## tetragonal CaLa₂Cu₂O₇ (I4/mmm)
r²SCAN results
remark: With all its spins parallel, the crystal lies 59 meV per spin above this order in r2SCAN, which is far less than in the model. So its spins don't follow the model, and none of these values can be relied on
Neel temperature: 481 K
mean field temperature: 926 K
Curie Weiss temperature: -873 K
magnon bandwidth: 569 meV
fastest magnon speed: 210 km/s